formula	case	method	remark	result
the reaction CH3OH* → CH3* + OH* on Ru(0001) precovered with 5.9 CH3 per nm²	1.02 nm² cell	r²SCAN+rVV10//rev-vdW-DF2	not checked against measurements	ΔE_r (each adsorbed species calculated separately) -0.71 eV
the reaction SiH4* + F* → SiH3* + HF* on Si/Ti-terminated Ti5Si3(0001)	-	optB88-vdW//rev-vdW-DF2	not checked against measurements; the program warned about an electronic state	ΔE_r (each adsorbed species calculated separately) 2.40 eV
Al(C₂H₅)₂(CH₃O)* → Al(C₂H₅)(CH₃O)* + C₂H₅* on D0₂₃ ZrAl₃(110) (Al-terminated)	-	rev-vdW-DF2	this method puts whole depositions too far uphill	ΔE_r (each adsorbed species calculated separately) -0.16 eV
reaction Al(iPr-amd)Cl* → Al(iPr-amd)* + Cl* on Al/Cu-terminated η2-CuAl(001) (axes b < c < a)	iPr-amd: N,N'-diisopropylacetamidinate	RPBE//rev-vdW-DF2	this method puts whole depositions too far uphill	ΔE_r (each adsorbed species calculated separately) 0.21 eV
Ni(tmeda)Cl₂* + Al(C₂H₅)₂* → Ni(tmeda)Cl* + Al(C₂H₅)₂Cl* over Al-terminated Ni₂Al₃(101̄1)	tmeda: tetramethylethylenediamine	RPBE//rev-vdW-DF2	this method puts whole depositions too far uphill	ΔE_r (each adsorbed species calculated separately) -0.68 eV
reaction Ni(acac)* → Ni* + acac* on Al-terminated NiAl(100)	acac: acetylacetonate	optB88-vdW//rev-vdW-DF2	this method puts whole depositions too far uphill	ΔE_r (each adsorbed species calculated separately) -0.51 eV
the reaction BH2OC(CF3)(CHC(CF3)(O))* → BHOC(CF3)(CHC(CF3)(O))* + H* on Ir(100)	-	r²SCAN+rVV10//rev-vdW-DF2	not checked against measurements; a lower, chelated state may have been missed	ΔE_r (each adsorbed species calculated separately) -1.53 eV
splitting of adsorbed Rh(chd) into adsorbed Rh plus adsorbed chd on rhodium (100)	chd: 1,3-cyclohexadiene	RPBE//rev-vdW-DF2	this method puts whole depositions too far uphill	ΔE_r (each adsorbed species calculated separately) 0.01 eV
hydroxylated monoclinic HfO₂(1̄11), with 2.3 terminal OH and 2.3 bridging OH per nm²	reaction O-H* + GaMe3 → O-GaMe2* + CH4 (first ligand exchange), A_cell = 1.31 nm²	HSE06-D3(BJ)//r²SCAN+rVV10	not checked against measurements	ΔE_rxn (separated reactants → separated products, best site found) -2.24 eV
H₁₂Si₁₀₈ model of a-Si:H with 10% H	reaction Si-Si + CH3OH → Si-OCH3 + H-Si of one molecule with one Si-Si bond, at one 2.43 Å bond picked for a low product, with the attacked Si bonded to 4 Si, and the leaving Si to 4 Si at angles of 62°, 91° and 119° to the bond	r²SCAN on r²SCAN+rVV10 geometries	the same calculation in r2SCAN+rVV10 missed its lab check on reaction energies; a learned potential made the glass; some cells of the glass have a lower form	energy of reaction from the separated gas molecule and glass, negative when energetically favored -0.94 eV
the reaction HCl* → Cl* + H* on Si-terminated tetragonal WSi2(112) precovered with 7.2 N per nm²	1.24 nm² cell	optB88-vdW//rev-vdW-DF2	not checked against measurements; the surface itself rearranges; an adsorbed state may be short-lived	ΔE_r (each adsorbed species calculated separately) -1.90 eV
alpha-cristobalite SiO₂ (101) surface, single silanol coverage 4.9 /nm²	reaction O-SiH2I* + OH → O-SiH2(OH)* + I (ligand's substitution by a radical; following O-H* + SiH2I2 → O-SiH2I* + HI; the grafted Si is bonded to one O of the surface), in-plane supercell area 1.63 nm²	HSE06-D3(BJ)//r²SCAN+rVV10 with a CCSD(T) cluster correction	not checked against measurements; the products apart lie too high, without the free I atom's spin-orbit coupling	E(separated products) − E(separated reactants) -2.20 eV; E_des (product) 0.17 eV
hydroxylated α-Al₂O₃(0001) slab carrying 15.3 bridging OH groups per square nanometre	reaction O-H* + (O)2Zr(C5H5)(NMe2)* → (O)3Zr(C5H5)* + HNMe2 (later ligand exchange; following O-H* + ZrCp(NMe2)3 → O-Zr(C5H5)(NMe2)2* + HNMe2 and then O-H* + O-Zr(C5H5)(NMe2)2* → (O)2Zr(C5H5)(NMe2)* + HNMe2; the grafted Zr is bonded to three O of the surface), A_cell = 1.37 nm²	r²SCAN+rVV10	not checked against measurements; the proton has already passed before the step; the starting fragment isn't quite the equation's	ΔE_rxn (to separated products) 1.17 eV; energy of reaction to the adsorbed products, without desorption 0.72 eV; energy cost of releasing the product molecule from the surface into the gas phase 0.44 eV
non-crystalline Si₂N₂O with functional groups at areal densities of 1.7 nm⁻² (NH₂), 3.4 nm⁻² (OH) and 3.4 nm⁻² (NH)	etch step (*NH)(*O)SiF2 + HF(g) → (*NH)SiF3 + *OH (HF breaking the Si-O back bond; once the site has reacted with 1 HF), the Si whose 1.62 Å bond is severed, initially bonded to F (1.58, 1.60 Å), O (1.62 Å) and N (1.68 Å), simulation cell of 1.18 nm²	r²SCAN+rVV10	not checked against measurements; its edge-sharing tetrahedra may be unusually reactive; one patch of a glass that a learned potential made; one site of one small amorphous model; the surface is metastable, as it has a lower form	E_rxn (product minus isolated reactants) -0.23 eV
amorphous GeSe	reaction Ge-Ge + CH3OH → Ge-OCH3 + H-Ge of one molecule with one Ge-Ge bond, at one 2.6 Å bond picked as typical, with the attacked Ge bonded to 3 Se and 1 Ge, and the leaving Ge to 2 Se and 1 Ge at angles of 94° and 103° to the bond	rev-vdW-DF2 on r²SCAN+rVV10 geometries	the same calculation in r2SCAN+rVV10 missed its lab check on reaction energies; a learned potential made the glass; the attacked bond doesn't fully break	energy of reaction from the separated gas molecule and glass, negative when energetically favored 0.99 eV
amorphous phase of InGaZnO₄	reaction Ga-O + HCl → Ga-Cl + H-O of one molecule with one Ga-O bond, lowest-lying among such bonds considered	r²SCAN on r²SCAN+rVV10 geometries	the same calculation in r2SCAN+rVV10 missed its lab check on reaction energies; a learned potential made the glass; the search is unsure in glasses with a metal; includes a lasting rearrangement of the glass	energy of reaction from the separated gas molecule and glass, negative when energetically favored -0.63 eV
splitting of adsorbed Si₃H₈ into adsorbed SiH₃SiH₂SiH₂ and one hydrogen adatom on the silicon-terminated (210) face of HfSi (axis lengths b < c < a)	-	optB88-vdW//rev-vdW-DF2	not checked against measurements; an adsorbate has partly split	ΔE_r (each adsorbed species calculated separately) -0.28 eV
*Hf(NH₃)Cl₄ → *Hf(NH₃)Cl₃ + *Cl on the Hf/N-terminated HfN(100) facet	-	rev-vdW-DF2	this method puts whole depositions too far uphill	ΔE_r (each adsorbed species calculated separately) 0.76 eV
bond scission in adsorbed CH₃CCH₃ yielding CH₃CCH₂* + H* on the Ni/Si termination of NiSi(010) (Miller indices for b < a < c)	-	RPBE//rev-vdW-DF2	not checked against measurements	ΔE_r (each adsorbed species calculated separately) 0.08 eV
Si(100)-(2×1), with one H on each dimer atom	reaction Si-H* + SiH2(NMe2)2 → Si-SiH2(NMe2)* + HNMe2 (ligand exchange on a hydrogen-ended surface), 1.18 nm² cell	HSE06-D3(BJ)//r²SCAN+rVV10	not checked against measurements; the by-product is still bonded	energy of reaction with all products still adsorbed, relative to the isolated reactants 0.23 eV
clean Si₀.₅Ge₀.₅(001)-(2×1) surface of a layer commensurate with the silicon lattice (−2.0% in-plane strain)	reaction Sn (adatom) + Si (top layer) → Sn (top layer) + Si (adatom) (an adatom's exchange into the top layer), in-plane supercell area 2.36 nm²	HSE06-D3(BJ)//r²SCAN+rVV10	not checked against measurements; one random arrangement of the alloy	energy change of the reaction 0.79 eV; reaction energy for forming the product at the most favourable site found 0.49 eV
otherwise clean pseudomorphic Si₀.₅Ge₀.₅(001)-2×1 on Si (−2.0% in-plane strain)	reaction Ge2H5* → GeH2* + GeH3* (decomposition of an adsorbed fragment; the group's GeH3 moves to a surface Si atom that is three or more bonds from its site, and its Ge atom bonds to a surface Ge atom that is two bonds from its site) at the two atoms of one dimer (Si-Ge2H5 and Si-H), in-plane supercell area 2.36 nm²	r²SCAN+rVV10	not checked against measurements; a bare dimer is flat rather than buckled in some state; a state with two lone dangling bonds may have a lower, spin-polarized form; its electronic state is in doubt; one random arrangement of the alloy; other bonds change too; the surface rearranged as it relaxed	energy change of the reaction -0.07 eV
β-Si₃N₄(0001) slab capped with 6.0 NH₂/nm² and 6.0 NH/nm²	etch step (*N)2(*NH)Si(SH) + HF(g) → (*N)2SiF(SH) + *NH2 (HF breaking the Si-N back bond (to *NH)), A_cell = 1.50 nm²	rev-vdW-DF2//r²SCAN+rVV10	not checked against measurements; the path runs on past a lower adduct	E_rxn (product minus isolated reactants) 1.35 eV
surface Al(CH₃)₃ splitting into Al(CH₃)₂ and CH₃, all adsorbed, on Al/Ir-terminated IrAl(110) precovered with 2.9 CH₂CHCH₂ per nm²	slab cell with a surface area of 1.02 nm²	RPBE//rev-vdW-DF2	this method puts whole depositions too far uphill; a bond is so stretched that an adsorbate may be little more than its pieces; an adsorbed state may be short-lived; it may split as it lands	ΔE_r (each adsorbed species calculated separately) -0.72 eV